Computed values

CsCl-type iron monosilicide, (110) face, 5.8 Å film | hybrid DFT (HSE06) | calculated band gap: 0.00 eV; vs lab value: bulk FeSi (ε, B20, P213): band gap 0.06 eV
ordered ScP0.5As0.5 (R-3m, no. 166), (11-20) face, 7.5 Å film | HISS (remark: doubtful) | calculated band gap: 0.32 eV
Rb2TiBr4I2 (C2/m, no. 12), (010) face, 15.0 Å film | N12-SX | calculated band gap: 2.37 eV
Ga2GeSe (I-42d, no. 122) | hybrid DFT (HSE06) | calculated band gap: 1.13 eV
TlCdBr3 (Pnma, no. 62), (001) face, 22.8 Å film | HISS | calculated band gap: 3.95 eV
Mn3ReO6 (P21/c), (010) surface, 5.2 Å film | HSEsol (remark: not the ground state) | calculated band gap: 1.43 eV
La2WN4 (Fddd) | HISS | calculated band gap: 2.85 eV
In3Al2PAs4 (Imm2) | PBEsol+D3 | calculated band gap: 0.54 eV
ordered Ba0.5Sr0.5Au2 (Immm, no. 71), (100) face, 7.1 Å film | DFT (PBEsol) | calculated band gap: 0.00 eV
In8Al, (100) film, about 10 Å thick | hybrid DFT (HSE06) | calculated band gap: 0.00 eV
Fe3Pd4Co (I4/mmm, no. 139) | DFT (PBEsol) | calculated band gap: 0.00 eV
Ag2HgSI2 (Cmc21, no. 36), (100) face, 13.6 Å film | DFT (PBEsol) | calculated band gap: 1.27 eV
indium(I) sulfide (P31m, no. 157), (10-10) face, 17.1 Å film | DFT (LDA) (remark: doubtful: the gap is so narrow that the bands may be crossed or inverted) | calculated band gap: 0.14 eV
InGa2AlSe6 (C2/c), (001) surface, 9.8 Å film | DFT (LDA) | calculated band gap: 1.14 eV
SrRuSb2 (P4/nmm, no. 129), (100) face, 8.7 Å film | DFT (r2SCAN) | calculated band gap: 0.00 eV
ordered Cd0.25Zn0.25Hg0.5S0.25Te0.75 (Amm2, no. 38) | BEEF-vdW | calculated band gap: 0.00 eV